At the RPBE//r²SCAN+rVV10 level, the removal of one surface atom as GaF3(g) on GaN(0001) with every outermost Ga singly capped (OH:H2O = 3:1), following OH → F ligand exchange at 8.6 nm⁻² (periodic surface cell, 1.05 nm² in area) (remark: not checked against measurements; an upper bound; the polar slab has an unscreened field; the starting surface has a lower form) shows an E_removal (easiest site found, any ligands from the surface) of 4.48 eV.
According to rev-vdW-DF2//r²SCAN+rVV10, the removal of one surface atom as Ni(g) on H-adsorbed Ni(100) (θ = 16.7 H/nm², initially adsorbate-free surface) (periodic surface cell, 0.96 nm² in area) (remark: not checked against measurements; an upper bound; its electronic state is in doubt) has an E_removal (easiest site found, any ligands from the surface) of 5.49 eV.
According to rev-vdW-DF2//r²SCAN+rVV10, the removal of one surface atom as SiBr4(g) on initially bare Si0.5Ge0.5(100), with buckled dimers (p(2×2)), after adsorbing 6.5 Br per nm² (periodic surface cell, 1.23 nm² in area) (remark: not checked against measurements; an upper bound; one random arrangement of the alloy) has an E_removal (easiest site found, any ligands from the surface) of 3.31 eV.
At the RPBE//r²SCAN+rVV10 level, the removal of one surface atom as SiF4(g) on initially bare CoSi2(111), ending in a Si-Co-Si trilayer, after adsorbing 12.8 F per nm² (periodic surface cell, 1.10 nm² in area) (remark: not checked against measurements; a rebuilt layer, which a real surface needn't reach; an upper bound) shows an E_removal (easiest site found, any ligands from the surface) of -0.61 eV.
At the r²SCAN+rVV10 level, the removal of one surface atom as Ni(g) on S adsorbed on clean NiAl(110), coverage 17.3 nm⁻² (periodic surface cell, 0.92 nm² in area) (remark: not checked against measurements; a rebuilt layer, which a real surface needn't reach; an upper bound; r2SCAN+rVV10's magnetism here may be an artefact) shows an E_removal (easiest site found, any ligands from the surface) of 4.87 eV.
At the rev-vdW-DF2//r²SCAN+rVV10 level, the removal of one surface atom as AlH3(g) on H adsorbed on clean RuAl(110), coverage 12.0 nm⁻² (periodic surface cell, 1.00 nm² in area) (remark: not checked against measurements; an upper bound; r2SCAN+rVV10's magnetism here may be an artefact) shows an E_removal (easiest site found, any ligands from the surface) of 6.14 eV.
According to rev-vdW-DF2//r²SCAN+rVV10, the removal of one surface atom as H2O(g) on rearranged configuration of clean monoclinic HfO2(001) after HBr adsorption at 8.5 molecules/nm² (periodic surface cell, 1.05 nm² in area) (remark: not checked against measurements; a rebuilt layer, which a real surface needn't reach; an upper bound) has an E_removal (easiest site found, any ligands from the surface) of 1.57 eV.
At the r²SCAN+rVV10 level, the removal of one surface atom as SiCl2(g) on (2×1) Si(100) with H on every dimer atom, one each, after 1.7 nm⁻² of the H is displaced by Cl (periodic surface cell, 1.18 nm² in area) (remark: not checked against measurements; an upper bound) shows an E_removal (easiest site found, any ligands from the surface) of 5.74 eV.